Simulation summary

AlLi2SnSr2 (space group #186)
functional: LAK
remark: doubtful: it includes the strain energy of another functional's geometry
energy of mixing from SrLiSn and SrLiAl in the P63/mmc structure: -7.631 meV/atom

Al3Li4SnSr4 (space group #156)
functional: SevenNet-l3i5 (machine-learned potential)
remark: doubtful: the cell and its end members may not have kept one structure
energy of mixing from SrLiSn and SrLiAl in the P63/mmc structure: -1.729 meV/atom